Simulation summary

formula  space group  system  theory  remark  result
Nb4Zn3  P6/mmm  -  WC  -  density of states N(E) averaged over approximately E_F ± 0.2 eV 0.547 states/eV per atom
FeTi2  I4/mmm  (110) in-plane biaxial strain of +1%  optB88-vdW  -  density of states N(E) averaged over approximately E_F ± 0.2 eV 1.182 states/eV per atom; Fermi-surface average of v_F 2.453 10⁵ m/s
ZnCaSr4  P4/mmm  -  AM05  -  density of states N(E) averaged over approximately E_F ± 0.2 eV 0.925 states/eV per atom
V2U  P6/mmm  -  PBEsol+U  -  density of states N(E) averaged over approximately E_F ± 0.2 eV 2.398 states/eV per atom; Fermi-surface average of v_F 1.985 10⁵ m/s
Ir3Cr  Pm-3m  uniaxially strained by +0.75% along [111]  r²SCAN  -  density of states N(E) averaged over approximately E_F ± 0.2 eV 0.670 states/eV per atom; Fermi-surface average of v_F 6.058 10⁵ m/s; near-E_F spin polarization 40.85 %; largest local spin magnetic moment μ_spin 2.409 Bohr magnetons; ΔE vs. the undeformed cell 1.509 meV/atom; stress along the uniaxial loading direction (positive for tension) 4.597 GPa
PO2  I41/amd  -  mTASK  -  density of states N(E) averaged over approximately E_F ± 0.2 eV 0.227 states/eV per atom
BiScS2  C2/c  -  GGA-PBEsol  -  density of states N(E) averaged over approximately E_F ± 0.2 eV 0.134 states/eV per atom
Sr2InBi5  Cmmm  +6.75% shear strain between [100] and [010]  SOGGA11  doubtful  density of states N(E) averaged over approximately E_F ± 0.2 eV 0.616 states/eV per atom